Calculated properties

With r2SCAN, we obtain for CaAgLaGa (F-43m, cubic) a N(E) within ~0.2 eV of EF of 0.601 states/eV per atom, an average Fermi velocity of 4.660 10⁵ m/s, an isotropically averaged Drude plasma energy of 4.222 eV and a ⟨ρλ⟩ (orientational average) of 14.80 10⁻¹⁶ Ω m².